* TaRuCo [P63/mmc], (10-10) surface plane, 3.6 Å thick film: HSE06 computed band gap 0.00 eV
* AlB2 [P6/mmm], (11-20) surface, 9.0 Å film: HSE06 computed band gap 0.00 eV
* InGa3TeSe3 [Cm]: SCAN+rVV10 computed band gap 0.84 eV
* BaAg2Zn2 [Fmmm]: HISS computed band gap 0.00 eV
* V6Au [R-3], (10-10) surface plane, 12.9 Å thick film: HSE06 computed band gap 0.00 eV
* La2CoGe2 [C2/m]: GGA-PBEsol computed band gap 0.00 eV
* MnNi [Pmma]: GGA-PBEsol computed band gap 0.00 eV; vs lab value: MnNi (L1_0, P4/mmm): band gap = 0 eV (a metal, no gap)
* V2Fe3Al, slab model of the (101) surface, ~11 Å thick ({310} of the parent cubic lattice), outermost Fe replaced by Co: PBEsol+DMFT computed band gap 0.00 eV